Simulation summary

We ran transition-state theory with Eckart tunneling on ωB97M-V//ωB97X-D3(BJ) on the gas-phase oxygen transfer PtCl2(CO)2 + N2O → PtOCl2(CO)2 + N2 (remark: this method missed its lab check on rates; a lower saddle may exist; needs a change of spin, so may be far slower; a path in another spin may be far faster; strong spin-orbit coupling is left out; a far lower saddle may exist) and found that its log10 of the triplet-channel high-pressure limiting rate coefficient in cm³ molecule⁻¹ s⁻¹ at 100 °C is -56.5, its log10 of the triplet-channel high-pressure limiting rate coefficient in cm³ molecule⁻¹ s⁻¹ at 200 °C is -47.2, its log10 of the triplet-channel high-pressure limiting rate coefficient in cm³ molecule⁻¹ s⁻¹ at 300 °C is -41.1 and its log10 of the triplet-channel high-pressure limiting rate coefficient in cm³ molecule⁻¹ s⁻¹ at 400 °C is -36.8.
We ran r2SCAN on Pt_i in magnesium aluminate spinel [Fd-3m, cubic] (remark: the guest may have taken a host atom's site) and found that its Bader charge of the Pt atom in charge state +4 is 1.58 e and its Bader charge of the Pt atom in charge state -2 is -1.68 e.
When an Al_Si-Al_Si pair in 4H-silicon carbide (lowest-energy structure taken separately for each charge) is calculated with HSE06 (remark: the pair may not be bound; not checked against measurements), the lowest principal elastic dipole moment at charge -2 and EF = Ev (positive sign: defect expands the lattice) is 8.9 eV, the middle of the three eigenvalues of the elastic dipole P, charge state q = -2, Fermi level pinned at the VBM, P > 0 for expansion is 9.1 eV and the largest elastic dipole eigenvalue at charge -2, Fermi energy at the valence-band maximum (positive if the lattice expands) is 15.8 eV.
When O_i in a-In-Ga-O (In:Ga = 1:1) is calculated with r2SCAN (remark: a learned potential made the glass; not checked against measurements; it may sooner change its charge at most sites; a lower hop is often missed), the standard deviation over sites of the lowest single-hop barrier (charge 0, the O-O bond passes to another pair of O) is 0.23 eV.
When one extra Hf atom in tetragonal Al3Hf [I4/mmm, tetragonal] (on the Al sublattice, displacing the host Al, D0_22 type) is calculated with RPBE + dilute-defect thermodynamics (remark: not checked against measurements; may not be converged with the cell's size), the E_f,eff (low T, stoichiometric composition) is 2.00 eV.
We ran r²SCAN+rVV10//rev-vdW-DF2 on the reaction TiCpCl3* + H* → TiCpCl2* + HCl* on Al-terminated γ-TiAl(110) precovered with 6.6 H per nm² (surface cell area 1.37 nm²) (remark: the same calculation in rev-vdW-DF2 missed its lab check on clean surfaces' barriers; the energy of spin polarization is rev-vdW-DF2's; the layer rearranges into a lower form than its reference; the layer has a lower arrangement that the search missed; the path's real top is probably higher; only an estimate, as no saddle converged; the slab's lower magnetic state isn't used) and found that its activation energy Ea (reference: reactants adsorbed separately) is 1.53 eV.
We ran HSE06 on interstitial O near the interface of amorphous SiO2 on amorphous InGaZnO4 (5.7 Å into the amorphous InGaZnO4 from interface 1, bonded to 1 In + 1 O + 1 Zn at charge +2, bonded to 2 Ga + 1 In + 1 Zn at charge -2) (remark: one site in one model; the defect moves or rebonds away from this site; its depth differs with its charge) and found that its net spin moment of the cell at charge -2 is 0.00 Bohr magnetons, its shortest bond distance from the O atom, to a neighbouring Ga, charge state -2 is 1.910 Å and its IAO partial charge on O (charge state -2) is -0.88 e.
When a Hf atom (bonded to 6 O at 1.92 to 2.39 Å; 2.5 Å from the defect's centre; 6.1 Å into the amorphous HfO2 from the interface) at an O vacancy (charge +2; 4.2 Å into the amorphous HfO2 from the interface) in a stack of HfO2 (amorphous) on MoS2 (monolayer) is calculated with PBEsol ΔSCF on HSE06+D3(BJ) geometries (remark: atoms' shifts narrowly missed their lab check; one small model of the interface; the frozen core made Hf's shifts 21% too large in test molecules), the Hf 4f CLS vs. the same atom with the defect absent is 0.67 eV, the initial-state Hf 4f binding energy shift relative to the same atom in the defect-free structure is 0.73 eV and the final-state term of ΔEB(Hf 4f) relative to the same atom in the defect-free model is -0.06 eV.
We ran r²SCAN with HSE06 band edges on Ca_Nb in trigonal lithium niobate (each chemical potential set to the energy per atom of the pure element) (remark: not checked against measurements) and found that its formation energy ΔEf with the Fermi level at the center of the bandgap is 4.35 eV and its defect charge state q (EF at midgap) is -3 e.
We ran r2SCAN on H_O in cubic lanthanum oxide [Ia-3, cubic] and found that its number of unpaired electrons (q = +1) is 0.0 and its number of unpaired electrons (q = 0) is 1.
When Ar trapped at a vacancy of Ti in Ti2AlC [P63/mmc] (Ar next to 5 Ti and 7 Al, one Al atom moved from its own site to a site of Ti) is calculated with r2SCAN, the d_min(Ar-Ti) is 2.59 Å, the d_min(Ar-Al) is 3.30 Å and the Ar offset from the closest perfect-lattice Al position (a vacancy) is 0.43 Å.
When the reaction Si-C + H2S → Si-SH + H-C of one molecule with one Si-C bond in CH2-bridged OSG (SiCOH) with CH2 at 25% of the bridging sites (modeled as Si32C16O48H32) (at one 1.9 Å Si–C linkage selected for a low-energy final state, target Si bonded to 1 O and 3 C, leaving C to 2 H and 2 Si, with Si–C–X angles of 108°, 109° and 117°) is calculated with rev-vdW-DF2 on r²SCAN+rVV10 geometries (remark: barely checked against measurements; the glass is a bond-switching model; probably about 0.2 eV too low, to judge by coupled cluster on molecules), the relative TS energy ΔETS (w.r.t. the gas-phase reactant and guest-free glass) is 2.39 eV and the transition-state energy above the molecule's lowest state beside the bond is 2.40 eV.
When the etch step (*N)2(*NH)Si(OH) + H2O(g) + H2O(g) → (*N)(*NH)Si(OH)2 + *NH + H2O(g) (H2O breaking the Si-N back bond (to *N), with a second H2O as the proton's relay) on amorphous Si3N4 substrate covered with NH2 at 4.3 per nm² and NH at 4.3 per nm² (cleavage of the 1.86 Å bond of the Si initially coordinated by O at 1.64 Å and N at 1.71, 1.79 and 1.86 Å, cell area 1.16 nm²) is calculated with HSE06-D3(BJ)//r²SCAN+rVV10 (remark: one patch of a glass that a learned potential made; one site of one small amorphous model; the surface is metastable, as it has a lower form), the calculated Eg of the thin slab before reaction, surface states included is 4.48 eV, the pre-reaction highest occupied energy level of the slab with respect to vacuum is -5.36 eV and the slab conduction band minimum (CBM) including surface states, relative to vacuum, before reaction is -0.88 eV.
When an In_Hf-Nb_Hf pair in monoclinic hafnium oxide (lowest-energy structure taken separately for each charge) is calculated with DD-r²SCAN (remark: its two charges lie on unlike sites or axes; not checked against measurements), the (−1/0) CTL above the VBM is 4.40 eV, the pressure coefficient of ε(0/-1) − EV is 23 meV/GPa and the rate of change with pressure of EC − ET for the (0/-1) level is -16 meV/GPa.
We ran PBEsol on a Pd monomer on Hf(0001) (remark: the same calculation in r2SCAN+rVV10 missed its lab check on barriers) and found that its adatom migration barrier for hopping in the most favorable direction is 0.273 eV.
We ran optB88-vdW//rev-vdW-DF2 on the reaction Ir(EtCp)(chd)* → Ir(cyclo[CH2CHCHCHCHCH])(EtCp)* + H* on Ir(211) precovered with 7.7 NH per nm² (1.82 nm² cell, chd: 1,3-cyclohexadiene) (remark: the same calculation in rev-vdW-DF2 missed its lab check on clean surfaces' barriers; it binds differently on the clean surface; the clean surface's value is doubtful) and found that its coverage-induced shift of the transition-state energy from its clean-surface value, both relative to the gas phase is 3.69 eV.
We ran r²SCAN with semicore states on an In atom (bonded to 5 O at 2.07 to 2.29 Å) in amorphous phase of In-Ga-Zn-O with 3:2:1 cation stoichiometry (no defects, quench #3) (remark: such values missed their lab check, which had only other elements; a learned potential made the glass) and found that its nuclear quadrupole interaction constant C_Q(¹¹⁵In) is 261 MHz.
We ran r2SCAN on N on O's site next to Si on Al's site in alpha-Al2O3 [R-3c] (charge -2, C1 symmetry) and found that its length of the defect's N-Si bond is 1.688 Å and its net spin magnetic moment is 0 Bohr magnetons.
We ran PBEsol on HSE06 geometries on Rh_Ga in wurtzite gallium nitride (charge 0, spin 1, about C3v symmetry, nucleus: Ga with 4 N at 1.92 to 1.95 Å, 3.22 Å from the atom with the most spin, mean of 6 alike) (remark: the isotropic part lacks core polarization) and found that its ⁶⁹Ga isotropic hyperfine coupling is 10.5 MHz and its anisotropic part (A∥ − a_iso)/2 of the ⁶⁹Ga hyperfine interaction is -1.49 MHz.
When the reaction BH3* → BH2* + H* on Mo(110) precovered with 10.7 O per nm² (1.12 nm² cell) is calculated with rev-vdW-DF2 (remark: this method missed its lab check on clean surfaces' barriers; the layer has a lower arrangement that the search missed; the layer rearranges into a higher form than its reference, and a lower one may exist; any barrier to entering the layer is left out), the saddle-point energy with respect to the gaseous reactant is -2.07 eV.
When Se_O in m-zirconia (at the O site with 3 Zr neighbors (average distance 2.09 Å), spin moment 0 μB in the +8 charge state and 1 μB in the +7 charge state) is calculated with HSE06 (remark: it has rearranged away from the named sites; one charge is never the lowest (negative U); an unsure charge correction; such barriers missed their lab check, and real ones can be far lower), the classical electron capture barrier at charge +8 from the configuration coordinate diagram is 1.90 eV and the Marcus-theory energy barrier to electron capture, initial charge +8 is 0.52 eV.
When the third transition state in the aqueous cleavage of the W-N bond of WO2(OH)-NHWO2OH (a cluster model of the oxidised surface of a nitride of W) by HO2⁻ (keeping its O-O bond) (3 further explicit waters, etchant at 1 mol/L, a path on which the metal first binds the new group; at this point: H transfer) is calculated with ωB97M-V/SMD//B3LYP-D4, the Wiberg bond index (WBI) for the W-N bond to the departing group is 0.43, the charge of the central W in Knizia's intrinsic atomic orbital scheme is 2.05 e and the IAO-derived partial atomic charge on the N being displaced is -0.95 e.
We ran HSE06 on r²SCAN+rVV10 geometries on 2H-WSe2 (space group P63/mmc) doped with 2.0×10²¹ cm⁻³ chlorine occupying 6.25% of the selenium sites (bulk layered compound, periodic impurities in the neutral charge state, lattice vectors from r2SCAN+rVV10 before doping, SOC off) (remark: not checked against measurements) and found that its conduction valley energy at k = K + 0.25(H − K) relative to the CBM in the undoped host is 0.259 eV, its variation with doping of Ec − E_CBM for the valley at 0.25 of the way from K to H is 0.297 eV, its energy separation of the K valence valley below the VBM in the pristine host is 0.192 eV and its doping-induced change in the depth of the K valence valley below the VBM is -0.043 eV.
When O_i near the a-HfO2/a-InGa3Zn2O8 interface (interface 1, 0.3 Å into a-InGa3Zn2O8, charge +1: bonded to 1 O + 2 Zn, charge -2: bonded to 2 Hf + 2 Zn) is calculated with TASK (remark: one site in one model; includes a wider rearrangement of the stack; the same calculation in HSE06 missed its lab check), the (0/-2) charge transition level above the VBM of amorphous InGa3Zn2O8 is 1.17 eV.
When the aqueous equilibrium [Bi(C2H7O7P2)(H2O)7]²⁺ ⇌ [Bi(C2H6O7P2)(H2O)6]⁺ + H2O + H⁺ (ligand, in any protonation state: 1-hydroxyethane-1,1-diphosphonate) is calculated with r²SCAN-D4/SMD//B3LYP-D4 with 12 explicit outer waters (remark: the same calculation in ωB97M-V/SMD missed its lab check; the method's mean absolute error on like measurements is 2.6 log units), the −log₁₀ Ka (T = 25 °C) is -4.0.
We ran rev-vdW-DF2 on the band of the antisymmetric C-H stretch of CH3 bonded to N (the 2nd highest in wavenumber of 3 such; 2 modes per cell) at the reacting site after the step Hf(NMe2)4 → Hf(NMe2)3* + NMe2* on Ru(0001), with a quarter layer of O in hcp hollows (2×2) (1.0 nm² cell) (remark: not checked against measurements; the product may have lower forms) and found that its IIR per cell (E ⊥ surface) is 7.9 km/mol.
We ran LAK on r²SCAN geometries on a Zn atom (bonded to 4 O at 1.94 to 2.05 Å) in amorphous In-Zn oxide (In:Zn = 5:1) (defect-free, quenched sample 6) (remark: such values missed their lab check; a learned potential made the glass) and found that its C_Q (e²qQ/h) of ⁶⁷Zn is -21.1 MHz.
We ran G0W0@ωB97X-D3(BJ)//ωB97X-D3(BJ) on gaseous Ni(NH2)2 (name: diamidonickel) (remark: not checked against measurements) and found that its ionization energy of occupied level 7, counted from the highest, degenerate levels grouped is 10.6 eV, its ionization energy of occupied level 8, counted from the highest, degenerate levels grouped is 10.9 eV, its ionization energy of occupied level 9, counted from the highest, degenerate levels grouped is 11.9 eV, its ionization energy of occupied level 10, counted from the highest, degenerate levels grouped is 12.2 eV, its ionization energy of occupied level 11, counted from the highest, degenerate levels grouped is 12.4 eV and its ionization energy of occupied level 12, counted from the highest, degenerate levels grouped is 13.0 eV.
We ran PBE0-D3(BJ)//ωB97X-D3(BJ) on the reactant complex of the gas-phase reaction CoCp(CO)2 + Si(OCH3)(OSiH3)3 → Co(CH3O)(CO)2 + Si(OSiH3)3(cyclo[CHCHCHCHCH]) (singlet; second reactant: a molecular model of a methoxy group; surface modeled: silica) (remark: not checked against measurements) and found that its enthalpy minus the summed enthalpies of the isolated reactants, all at 298 K is -25.2 kJ/mol.
We ran HISS on interstitial oxygen close to the interface of Al2O3 with the (0001) face of 4H-SiC (0.4 Å into the amorphous Al2O3 from interface 2, the C face, (000-1), of 4H-SiC against Al2O3, bonded to 3 Si at charge +2, bonded to 2 Al + 1 C at charge -2) (remark: one site in one model; shallow levels aren't counted; includes a wider rearrangement of the stack; the defect moves or rebonds away from this site; its depth differs with its charge) and found that its most stable defect charge state at the valence-band edge of 4H-SiC is 2 e and its q at EF = E_CBM (4H-SiC) is -2 e.
We ran transition-state theory on rev-vdW-DF2//r²SCAN+rVV10 on the reaction O-H* + Si2H6 → O-SiH3* + SiH4 (first ligand exchange) on non-crystalline InGaZnO4 bearing 6.9 surface OH groups per nm² (1.16 nm² supercell) (remark: r2SCAN+rVV10 missed its lab check on barriers; one patch of a glass that a learned potential made) and found that its log10 of the gas-surface reaction rate per available site (s⁻¹) at a reactant partial pressure of 1 Torr and 100 °C is -7.0, its log10 of the gas-surface reaction rate per available site (s⁻¹) at a reactant partial pressure of 1 Torr and 200 °C is -5.3, its log10 of the gas-surface reaction rate per available site (s⁻¹) at a reactant partial pressure of 1 Torr and 300 °C is -4.2, its log10 of the gas-surface reaction rate per available site (s⁻¹) at a reactant partial pressure of 1 Torr and 400 °C is -3.4, its base-10 logarithm of the forward reaction rate constant (s⁻¹) from the adsorbed complex at 100 °C is -1.8 and its base-10 logarithm of the forward reaction rate constant (s⁻¹) from the adsorbed complex at 200 °C is 1.1.
We ran HSE06 on hafnium on the silicon site near the interface of o-Hf0.5Zr0.5O2(100) on a-SiO2 (interface 2, depth 2.1 Å into a-SiO2, 4 oxygen neighbors) (remark: one site in one model) and found that its net spin moment of the cell at charge 0 is 0.00 Bohr magnetons, its shortest bond distance from the Hf atom, to a neighbouring O, charge state 0 is 1.893 Å and its IAO partial charge on Hf (charge state 0) is 1.65 e.